Calculated properties

formula & system & functional & remark & result \\
\hline
NiSi2(001) contact to Si(001) with boron substituted for silicon at the interface & 1.69×10¹⁴/cm² & DFT-r2SCAN & a nearly equal site gives another shift; the reference site may not be converged; an idealized interface; this method failed its lab check & segregation energy (from the interior of Si) -0.62 eV; segregation energy (from the interior of NiSi2) -1.03 eV; partition energy (inside NiSi2 less inside Si) 0.41 eV \\
Mn incorporated on Al or Ga sites at the Al0.25Ga0.75As/GaAs(001) heterojunction interface & 1.56×10¹⁴/cm² & DFT-HSE06 & - & segregation energy (from the interior of GaAs) 0.02 eV; segregation energy (from the interior of Al0.25Ga0.75As) -0.02 eV; partition energy (inside Al0.25Ga0.75As less inside GaAs) 0.04 eV \\
C_(Ge,Si) at the NiSi0.5Ge0.5(010)/Si0.5Ge0.5(001) interface & 1.62×10¹⁴/cm² & DFT-HSE06 & another sort of site lies lower; an idealized interface; the same calculation in r2SCAN failed its lab check & segregation energy (from the interior of Si0.5Ge0.5) -0.85 eV; segregation energy (from the interior of NiSi0.5Ge0.5) -1.98 eV; partition energy (inside NiSi0.5Ge0.5 less inside Si0.5Ge0.5) 1.13 eV; shift of the electron barrier (doped less clean) -0.02 eV \\
Se in place of Ge or Si at the interface of Si on Si0.75Ge0.25(001) & 0.83×10¹⁴ per cm² & DFT-r2SCAN & the alloy is an ordered stand-in & segregation energy (from the interior of Si0.75Ge0.25) 0.01 eV; segregation energy (from the interior of Si) -0.05 eV \\
Pb in place of Ge or Si at the interface of Si0.5Ge0.5 on Si(001) & 1.69×10¹⁴ per cm² & DFT-r2SCAN & the alloy is an ordered stand-in & segregation energy (from the interior of Si) -0.05 eV; segregation energy (from the interior of Si0.5Ge0.5) -0.01 eV; partition energy (inside Si0.5Ge0.5 less inside Si) -0.04 eV; shift of the band offsets (Si0.5Ge0.5 less Si) -0.01 eV \\
F as an interstitial at the interface of TiSi(101) on Si(001) & 1.69×10¹⁴ per cm² & DFT-HSE06 & another sort of site lies lower; an idealized interface; the same calculation in r2SCAN failed its lab check & segregation energy (from the interior of Si) -1.36 eV; segregation energy (from the interior of TiSi) -2.12 eV; partition energy (inside TiSi less inside Si) 0.76 eV; shift of the electron barrier (doped less clean) 0.02 eV \\
P in place of Si at the interface of HfSi2(010) on Si(001) & 1.69×10¹⁴ per cm² & DFT-HSE06 & the contact is strongly strained; an idealized interface; the same calculation in r2SCAN failed its lab check & segregation energy (from the interior of Si) -0.86 eV; segregation energy (from the interior of HfSi2) -0.20 eV; partition energy (inside HfSi2 less inside Si) -0.66 eV \\
Bi substituting for Si at the TiSi(101)/Si(001) interface & 1.69×10¹⁴/cm² & DFT-HSE06 & a nearly equal site gives another shift; an idealized interface; the same calculation in r2SCAN failed its lab check & segregation energy (from the interior of Si) -0.82 eV; segregation energy (from the interior of TiSi) -2.14 eV; partition energy (inside TiSi less inside Si) 1.32 eV; shift of the electron barrier (doped less clean) -0.35 eV \\
Se in place of Si at the interface of Er3Si5(0001) on Si(111) & 1.3×10¹⁴ per cm² & DFT-r2SCAN & a lone dopant may differ; an idealized interface; this method failed its lab check & segregation energy (from the interior of Si) -1.73 eV; segregation energy (from the interior of Er3Si5) 0.87 eV; partition energy (inside Er3Si5 less inside Si) -2.60 eV; shift of the electron barrier (doped less clean) -0.03 eV \\
Sn substituting for Si at the MoSi2(110)/Si(111) interface & 0.49×10¹⁴/cm² & DFT-r2SCAN & a nearly equal site gives another shift; the contact is strongly strained; an idealized interface; this method failed its lab check & segregation energy (from the interior of Si) -0.34 eV; segregation energy (from the interior of MoSi2) -2.19 eV \\
Be_Ga substitutional defect at the interface between Pd(001) and GaN(0001) & 0.71×10¹⁴/cm² & DFT-r2SCAN & the reference site may not be converged; an idealized interface; this method failed its lab check on Si and Ge & segregation energy (from the interior of GaN) -0.45 eV \\
Al substituting for Si at the NiSi(101)/Si(111) interface & 0.97×10¹⁴/cm² & DFT-r2SCAN & an idealized interface; this method failed its lab check & segregation energy (from the interior of Si) -1.48 eV; segregation energy (from the interior of NiSi) -0.30 eV; shift of the electron barrier (doped less clean) 0.02 eV \\
Si0.5Ge0.5/Si(001) heterostructure with an interfacial Ge or Si atom replaced by Se & 1.69×10¹⁴/cm² & DFT-r2SCAN & the alloy is an ordered stand-in & segregation energy (from the interior of Si) -0.01 eV; segregation energy (from the interior of Si0.5Ge0.5) -0.05 eV; partition energy (inside Si0.5Ge0.5 less inside Si) 0.04 eV \\
Ga substituting for Ge at the PdGe(001)/Ge(111) interface & 1.2×10¹⁴/cm² & DFT-HSE06 & an idealized interface; the same calculation in r2SCAN failed its lab check & segregation energy (from the interior of Ge) -0.98 eV; segregation energy (from the interior of PdGe) -0.15 eV; partition energy (inside PdGe less inside Ge) -0.84 eV \\
substitutional S on the Ge/Si site at the C49-TiSi2(010)/Si0.5Ge0.5(001) interface & 1.62×10¹⁴/cm² & DFT-HSE06 & a nearly equal site gives another shift; a lone dopant may differ; an idealized interface; the same calculation in r2SCAN failed its lab check & segregation energy (from the interior of Si0.5Ge0.5) -3.23 eV; segregation energy (from the interior of C49-TiSi2) -2.61 eV; partition energy (inside C49-TiSi2 less inside Si0.5Ge0.5) -0.63 eV; shift of the electron barrier (doped less clean) -0.02 eV \\
Pd in place of Ni at the interface of NiSi2(111) on Si(111), type B & 0.49×10¹⁴ per cm² & DFT-r2SCAN & another sort of site lies lower; an idealized interface; this method failed its lab check & segregation energy (from the interior of NiSi2) -0.31 eV; shift of the electron barrier (doped less clean) -0.01 eV \\